DFT results

Crystal  Space group  System  experiment  Theory  Remark  Result
BaSrSi  F-43m  (110) surface, 8.2 Å film  -  LDA  -  surface formation energy 0.7 J/m²
Ga₆Te₃SeS₂  Cm  ultrathin sheet, 1 ML  -  rVV10  -  cleavage energy 0.3 J/m²
CdS  P42/mnm  -  CdS (hexagonal, P63mc): shear modulus = 15 GPa (polycrystal, 293 K), Young's modulus = 42 GPa (polycrystal, 293 K)  PBEsol  -  Voigt–Reuss–Hill shear modulus 10.76 GPa; VRH Young's modulus 30.34 GPa; second-order elastic constant C11 58.77 GPa; second-order elastic constant C12 51.88 GPa; second-order elastic constant C13 50.35 GPa; second-order elastic constant C33 98.04 GPa
HfS3  P21/m  In substituting for S (site 3 of 3), 1 in 24  -  r2SCAN+D3(BJ)  -  unit cell dimension a 5.180 angstrom; lattice parameter b 3.546 angstrom; c-axis lattice parameter 8.930 angstrom; average of the 4 shortest interatomic distances from the doping site 2.698 angstrom; relative variation of the volume per atom -0.432 %
PdTa₂Te₆  C2/m  -  -  rVV10  -  DOS within ~0.2 eV of E_F 0.289 states/eV per atom
InGaAl₂N₄  P4̄2c  Mg_In, sublattice concentration 1/4  -  PBEsol  -  ΔE_sub 0.1 eV
Ni3AgAl4  P4/mmm  (110) surface, 10.2 Å film  -  LDA  doubtful: it includes the strain energy of another functional's geometry  surface formation energy 1.7 J/m²
barium hexafluorostannate  Fm3̄m  (0 0 1) facet, 4.5 Å thick  -  LDA  doubtful: it includes the strain energy of another functional's geometry  surface formation energy 0.3 J/m²